Simulation summary

* HfZrO4 [Pc], Si on Hf's site next to interstitial O, an ordered alloy: HSE (remark: some electrons of Si_Hf–O_i(-4) may be the host's own; Si_Hf–O_i(-4) may not be converged; some electrons of Si_Hf(-2) may be the host's own) pair binding energy for Si(Hf) (q = -2) + O(i) (q = -2) ⇌ (Si(Hf)–O(i)) (q = -4) (positive = bound) 0.30 eV
* Gd2Ni2In [Cmmm, #65], (110) facet, top layer Gd, then Ni: r²SCAN atom-projected moment m of the Gd atoms closest to the surface 7.04 μ_B
* zircon-type HfSiO4, Al atom occupying a Si lattice site next to an O monovacancy (Al(Si)–V(O)): HSE (remark: shallow levels aren't counted) max. stable charge state 2 e, lowest stable charge state -3 e
* Fe5Co [Cmmm], (110) surface, ending in Fe over Fe, Fe and Co and, on the other side, ending in Fe over Fe and Co: r²SCAN mean E_surf 2.67 J m-2, isotropic part of the mean tensile surface stress 2.2 N/m